Calculated properties

We ran r2SCAN molecular dynamics on the recoil ejection of Si(OH)2 from the surface of Si$_{0.5}$Ge$_{0.5}$(100)-(2 × 1) with singly H-capped dimer atoms and 13.1 × 10¹⁴ cm⁻² of added O (E$_{recoil}$ = 12.34 eV applied to Si(OH)$_2$ as a whole along the outward surface normal, 2 Si-O surface bonds, Si 1.80 Å below the topmost atom, 1.22 nm² cell, 0 K, single trajectory, desorbing fragment = kicked atoms and any ligands dragged along, minus those lost) and found that its largest surface-ward force on the departing fragment is 8.88 eV/Å and its height gained by the departing fragment at the maximum pull-back force is 0.99 Å.
We ran r2SCAN molecular dynamics on the recoil ejection of Si(CH3)2 from the surface of amorphous SiO$_2$ with 4.1 nm⁻² Si-CH$_3$ (E$_{recoil}$ = 15.83 eV applied to Si(CH$_3$)$_2$ as a whole along the outward surface normal, 2 Si-O surface bonds, Si 2.64 Å below the topmost atom, 1.45 nm² cell, 0 K, single trajectory, desorbing fragment = kicked atoms and any ligands dragged along, minus those lost) (remark: a learned potential made the glass) and found that its largest surface-ward force on the departing fragment is 5.97 eV/Å and its height gained by the departing fragment at the maximum pull-back force is 0.99 Å.